ωB97X-D3(BJ) gives the TS of the ligand exchange TiCl4(g) + Al(C2H5)3(g) → Ti(C2H5)Cl3(g) + Al(C2H5)2Cl(g) (step 1 of 2 along the singlet reaction coordinate) a Ti–Cl distance (bond broken in the reaction) of 2.22 Å, a MBO of the Ti–Cl bond that breaks in the reaction of 0.99, an Al–C distance (bond broken in the reaction) of 1.98 Å, a MBO of the Al–C bond that breaks in the reaction of 0.97, a separation of the titanium and carbon atoms between which the reaction forms a bond of 3.23 Å and a titanium-carbon bond order from Mayer analysis for the bond that the reaction forms of 0.08.
ωB97X-D3(BJ) gives the reactant complex of the gas-phase protolysis TiCl4 + (CH3)3CNH2 → Ti((CH3)3CNH)Cl3 + HCl (singlet) a Ti–Cl distance (bond broken in the reaction) of 2.21 Å, a MBO of the Ti–Cl bond that breaks in the reaction of 1.09, a H–N distance (bond broken in the reaction) of 1.02 Å, a MBO of the H–N bond that breaks in the reaction of 0.95, a separation of the titanium and nitrogen atoms between which the reaction forms a bond of 2.31 Å and a titanium-nitrogen bond order from Mayer analysis for the bond that the reaction forms of 0.42.
ωB97X-D3(BJ) predicts that gaseous TiCl(NH2)2⁺ (singlet, cation of: diamidochlorotitanium) has a d(Ti–Cl) of 2.141 Å, a r(Ti-N) (center to ligand) of 1.814 Å, a Cl–Ti–N angle of 119 degrees and a θ_N-Ti-N of 115 degrees.
ωB97X-D3(BJ) gives the reactant complex of the gas-phase ligand exchange TiCpCl3 + Al(CH3)3 → Ti(CH3)CpCl2 + Al(CH3)2Cl (calculated as a singlet) a Ti–Cl distance (bond broken in the reaction) of 2.27 Å, a MBO of the Ti–Cl bond that breaks in the reaction of 0.93, an Al–C distance (bond broken in the reaction) of 1.97 Å, a MBO of the Al–C bond that breaks in the reaction of 1.04, a separation of the titanium and carbon atoms between which the reaction forms a bond of 4.20 Å and a titanium-carbon bond order from Mayer analysis for the bond that the reaction forms of 0.00.
ωB97X-D3(BJ) gives the gas-phase ligand exchange TiCpCl3 + Si2H6 → TiHCpCl2 + SiH3SiH2Cl a length of the reacting Ti–Cl bond in the first reactant of 2.21 Å, a Mayer bond order of the reacting Ti-Cl bond in the first reactant of 1.14, a Ti partial charge in the first reactant (Hirshfeld scheme) of 0.35 e, a d(Si–H) of the reacting bond in the second reactant of 1.49 Å, a Si–H Mayer bond order in the second reactant (reacting bond) of 0.95 and a Hirshfeld stockholder charge on the Si atom where the second reactant reacts of 0.2 e.
ωB97X-D3(BJ) predicts that gaseous TiCl(NMe2) (name: chloro(dimethylamido)titanium) has a d(Ti–Cl) of 2.267 Å, a d(Ti–N) of 1.885 Å and a Cl–Ti–N angle of 140 degrees.
ωB97X-D3(BJ) gives the reactant complex of the gas-phase ligand exchange TiCpCl3 + AlH3 → TiHCpCl2 + AlH2Cl (calculated as a singlet) a Ti–Cl distance (bond broken in the reaction) of 2.30 Å, a MBO of the Ti–Cl bond that breaks in the reaction of 0.85, an Al–H distance (bond broken in the reaction) of 1.60 Å, a MBO of the Al–H bond that breaks in the reaction of 0.93, a separation of the titanium and hydrogen atoms between which the reaction forms a bond of 3.62 Å and a titanium-hydrogen bond order from Mayer analysis for the bond that the reaction forms of 0.00.
ωB97X-D3(BJ) gives the gas-phase ligand exchange Ti(N(CH3)2)4 + SiH2Cl2 → Ti(N(CH3)2)3Cl + SiH2ClN(CH3)2 a Ti–Cl internuclear separation for the new bond in the first-listed product of 2.28 Å, a Mayer bond order of the first product's new titanium–chlorine bond of 0.99, a q_Ti (Hirshfeld, product 1) of 0.45 e, a newly formed Si–N bond distance in product 2 of 1.70 Å, a Mayer bond order between the newly bonded Si and N atoms in the second product of 1.21 and a partial atomic charge of silicon in the second product (Hirshfeld method) of 0.36 e.
ωB97X-D3(BJ) gives gaseous TiCl3(NH3)⁻ (triplet, anion of: amminetrichlorotitanium) a r(Ti-Cl) (center to ligand) of 2.410 Å, a d(Ti–N) of 2.256 Å, a minimum Cl-Ti-Cl angle of 119 degrees, a maximum bond angle θ(Cl-Ti-Cl) of 120 degrees, a Cl-Ti-N bond angle (min.) of 94 degrees and a largest ∠Cl–Ti–N of 95 degrees.
ωB97X-D3(BJ) predicts that gaseous TiCl3 (name: titanium trichloride) has a r(Ti-Cl) (center to ligand) of 2.190 Å and a θ_Cl-Ti-Cl of 120 degrees.
ωB97X-D3(BJ) predicts that gaseous TiCl3(OiPr) (name: trichloro(isopropoxo)titanium) has a r(Ti-Cl) (center to ligand) of 2.187 Å, a d(Ti–O) of 1.712 Å, a minimum Cl-Ti-Cl angle of 109 degrees, a maximum bond angle θ(Cl-Ti-Cl) of 111 degrees, a Cl-Ti-O bond angle (min.) of 108 degrees and a largest ∠Cl–Ti–O of 110 degrees.
PBE0-D3(BJ) predicts that gaseous TiCl2(NH2)2 has a d(Ti-Cl), centre to ligand of 2.210 Å, a d(Ti-N), centre to ligand of 1.857 Å, an intrinsic atomic orbital (IAO) charge of the central Ti atom of 1.32 e and a Bader charge of the central Ti atom of 2.13 e.
ωB97X-D3(BJ) gives gaseous TiCl(OH)2⁻ (triplet, anion of: chlorodihydroxotitanium) (remark: a ground state's spin is unsure) a d(Ti–Cl) of 2.410 Å, a shortest center-to-ligand Ti-O distance of 1.902 Å, a longest center-to-ligand Ti–O distance of 1.922 Å, a Cl-Ti-O bond angle (min.) of 112 degrees, a largest ∠Cl–Ti–O of 120 degrees and a θ_O-Ti-O of 128 degrees.
PBE0-D3(BJ) gives gaseous TiCl3(OtBu) a d(Ti-Cl), centre to ligand of 2.192 Å, a d(Ti-O), centre to ligand of 1.710 Å, an intrinsic atomic orbital (IAO) charge of the central Ti atom of 1.26 e and a Bader charge of the central Ti atom of 2.14 e.
ωB97X-D3(BJ) predicts that the TiCl4 + CH3OH → Ti(CH3O)Cl3 + HCl protolysis transition state in the gas phase (on the singlet surface) has a breaking titanium–chlorine bond distance of 2.67 Å, a breaking-bond Ti-Cl MBO of 0.49, a breaking hydrogen–oxygen bond distance of 1.28 Å, a breaking-bond H-O MBO of 0.31, a Ti-O distance (forming bond) of 1.88 Å and a Mayer bond index for the forming Ti-O bond of 0.74.
PBE0-D3(BJ) gives gaseous TiCl(NMe2)3 a d(Ti-Cl), centre to ligand of 2.274 Å, a d(Ti-N), centre to ligand of 1.872 Å, an intrinsic atomic orbital (IAO) charge of the central Ti atom of 1.26 e and a Bader charge of the central Ti atom of 2.08 e.
PBE0-D3(BJ) predicts that gaseous TiCl(NH2)3 has a d(Ti-Cl), centre to ligand of 2.238 Å, a d(Ti-N), centre to ligand of 1.872 Å, an intrinsic atomic orbital (IAO) charge of the central Ti atom of 1.37 e and a Bader charge of the central Ti atom of 2.16 e.
ωB97X-D3(BJ) gives gaseous TiCl3(OH) (name: trichloro(hydroxo)titanium) a r(Ti-Cl) (center to ligand) of 2.175 Å, a d(Ti–O) of 1.746 Å, a minimum Cl-Ti-Cl angle of 109 degrees, a maximum bond angle θ(Cl-Ti-Cl) of 110 degrees, a Cl-Ti-O bond angle (min.) of 109 degrees and a largest ∠Cl–Ti–O of 110 degrees.
ωB97X-D3(BJ) predicts that gaseous TiCl⁺ (triplet, cation of: titanium monochloride) has a d(Ti–Cl) of 2.174 Å.
ωB97X-D3(BJ) gives the TiHCl3···AlH2Cl product complex formed by gas-phase ligand exchange between TiCl4 and AlH3 (calculated as a singlet) a Ti–Cl distance (bond broken in the reaction) of 4.07 Å, a MBO of the Ti–Cl bond that breaks in the reaction of 0.02, an Al–H distance (bond broken in the reaction) of 3.35 Å, a MBO of the Al–H bond that breaks in the reaction of 0.00, a separation of the titanium and hydrogen atoms between which the reaction forms a bond of 1.64 Å and a titanium-hydrogen bond order from Mayer analysis for the bond that the reaction forms of 0.93.
ωB97X-D3(BJ) predicts that the gas-phase abstraction TiCl4 + H → TiCl3 + HCl has a length of the reacting Ti–Cl bond in the first reactant of 2.16 Å, a Mayer bond order of the reacting Ti-Cl bond in the first reactant of 1.20 and a Ti partial charge in the first reactant (Hirshfeld scheme) of 0.42 e.
ωB97X-D3(BJ) predicts that the reactant complex of the gas-phase protolysis TiCl4 + HCOOH → Ti(HCOO)Cl3 + HCl (singlet) has a Ti–Cl distance (bond broken in the reaction) of 2.25 Å, a MBO of the Ti–Cl bond that breaks in the reaction of 0.94, a H–O distance (bond broken in the reaction) of 0.99 Å, a MBO of the H–O bond that breaks in the reaction of 0.89, a separation of the titanium and oxygen atoms between which the reaction forms a bond of 2.22 Å and a titanium-oxygen bond order from Mayer analysis for the bond that the reaction forms of 0.28.
ωB97X-D3(BJ) predicts that gaseous TiCl(OMe)⁺ (doublet, cation of: chloro(methoxo)titanium) has a d(Ti–Cl) of 2.164 Å, a d(Ti–O) of 1.709 Å and a Cl–Ti–O angle of 130 degrees.
ωB97X-D3(BJ) gives the transition state of the gas-phase ligand exchange TiCpCl3 + Si2H6 → TiHCpCl2 + SiH3SiH2Cl (on the singlet surface) a breaking titanium–chlorine bond distance of 2.44 Å, a breaking-bond Ti-Cl MBO of 0.64, a breaking silicon–hydrogen bond distance of 1.64 Å, a breaking-bond Si-H MBO of 0.43, a Ti-H distance (forming bond) of 1.75 Å and a Mayer bond index for the forming Ti-H bond of 0.47.